Simulation summary

We ran TASK on V_N near the SiO2/GaN interface on the polar faces of GaN (0.7 Å into the GaN from interface 2, the N face, (000-1), of GaN against SiO2, at a site bonded to 3 Ga + 1 Si) (remark: one site in one model; a metastable level in HSE06; the defect moves or rebonds away from this site; includes a wider rearrangement of the stack; the same calculation in HSE06 missed its lab check) and found that its Fermi level position above the GaN VBM where the stable charge state changes between +3 and +2 is 2.00 eV.

When interstitial hydrogen close to the interface between Al2SiO5 and GaN(0001) (2.8 Å into the amorphous Al2SiO5 from interface 2, the N face, (000-1), of GaN against Al2SiO5, bonded to 1 O at charge +1, bonded to 1 Al at charge -1) is calculated with TASK (remark: one site in one model; its depth differs with its charge; the same calculation in HSE06 missed its lab check), the Fermi level position above the GaN VBM where the stable charge state changes between +1 and -1 is 2.36 eV.

We ran HSE06 hybrid DFT on V_N near the Si3N4/GaN interface on the polar faces of GaN (3.7 Å into the amorphous Si3N4 from interface 2, the N face, (000-1), of GaN against Si3N4, at a site bonded to 3 Si) (remark: one site in one model; includes a wider rearrangement of the stack; the carrier is trapped on other atoms nearby; not converged with the cell's size; this method missed its lab check) and found that its Fermi level position above the GaN VBM where the stable charge state changes between +1 and 0 is 1.32 eV, its E_c − E(+1/0), GaN is 1.89 eV, its ε(+1/0) − E_VBM, a-Si3N4 is 0.93 eV, its CTL (+1/0) depth below the a-Si3N4 CBM is 3.51 eV, its Fermi level position above the GaN VBM where the stable charge state changes between 0 and -1 is 1.69 eV and its E_c − E(0/-1), GaN is 1.52 eV.